Simulation summary

KRb₃I₈ (Cm, no. 8) was studied in PBEsol, where its K-site bond length averaged over the 8 nearest neighbours equals 3.679 Å. Mg₂SnK₂Te₄ (C2/m, no. 12) was studied in r2SCAN, where its K-site bond length averaged over the 8 nearest neighbours equals 3.759 Å.